When monoclinic ZrW$_2$S$_6$ (space group C2/m, #12) is calculated with optB88-vdW, the atomic volume is 19.9 Å3/atom.